Calculated properties

- zircon-type YbAsO4: r2SCAN meta-GGA net magnetic moment μ 0.0 μB/atom
- Fe4AsP (Pm): r2SCAN meta-GGA net magnetic moment μ 0.0 μB/atom
- ZrGeTe4 (Cmc21): r2SCAN meta-GGA net magnetic moment μ 0.0 μB/atom
- WMoF6 (P2/c): r2SCAN meta-GGA net magnetic moment μ 0.0 μB/atom
- Li2MnSe2 (Fdd2): r2SCAN+rVV10 net magnetic moment μ 0.0 μB/atom
- CrTiF5 (C2/c): r2SCAN+U+rVV10 net magnetic moment μ 0.0 μB/atom; vs measured: saturation moment per atom 0.254 μB (spontaneous, extrapolated to 0 K)
- MnFeAsO6 (P42nm): r2SCAN+U net magnetic moment μ 0.0 μB/atom
- TiSiO4 (P63mc): r2SCAN meta-GGA net magnetic moment μ 0.0 μB/atom